Computed values

rhombohedral LAO, -1% equibiaxial strain in (0001) by PET-MAD-S 1.6 (machine-learned potential) -> energy relative to the unstrained cell 3.028 meV/atom, mean in-plane stress, positive in tension -4.544 GPa